Computed values

## ordered Mg0.5Hg0.5O in R-3m, #166
PBEsol+D3(BJ) results
remark: without LO-TO splitting
highest zone-center phonon frequency: 682 cm⁻¹

## Ba2HfZrSi2O10 in P-1, #2
MACE-MPA-0 (machine-learned potential) results
formation energy: -3.28 eV per atom

## Ta5TiC3 in P3m1, #156
MACE-MPA-0 (machine-learned potential) results
lowest optical phonon at the zone centre (negative if imaginary): 45.14 cm⁻¹

## BaCaAu2Ag2 in P-3m1, #164, at 8 GPa
GGA-PBEsol results
density of states within about 0.2 eV of the Fermi level: 0.332 states/eV per atom